Computed values

1. SiO* → O* + Si* on the Si-terminated (10-12) surface of TaSi2: optB88-vdW//rev-vdW-DF2 (remark: not checked against measurements; the surface itself rearranges) reaction energy (each species adsorbed separately) -0.56 eV
2. H2O* + F* → HF* + OH* step on the (211) surface of Rh: RPBE//rev-vdW-DF2 (remark: not checked against measurements) reaction energy (each species adsorbed separately) 0.12 eV
3. bare Cu(111) slab, reaction SiMe2(nBu)(NMe2) → SiMe2(nBu)* + NMe2* (SiMe2(nBu)(NMe2) = butyl(dimethylamino)dimethylsilane), A = 1.48 nm² per cell: RPBE//r2SCAN+rVV10 (remark: not checked against measurements) reaction energy (from the separated reactants to the adsorbed products) 1.86 eV
4. ligand dissociation step on Al-terminated gamma-TiAl(110) (Al(N(CH3)2)F2* → AlF2* + N(CH3)2*): r2SCAN+rVV10//rev-vdW-DF2 (remark: this method puts whole depositions too far uphill; the slab's lower magnetic state isn't used) reaction energy (each species adsorbed separately) 0.58 eV